First-principles data

formula	theory	remark	Φ$_{Bn}$ [eV]	Φ$_{Bp}$ [eV]
Nb(110)/PtS$_{2}$ monolayer contact	r2SCAN+rVV10 with HSE06 band edges	the sheet didn't stay whole; this method failed a lab check: a barrier's change between two contacts, against spectra	1.989	0.661
film of CoAl(110) on TiCoSb(110)	r2SCAN+rVV10 with HSE06 band edges	this method failed a lab check: a barrier's change between two metals on one substrate	0.43	0.97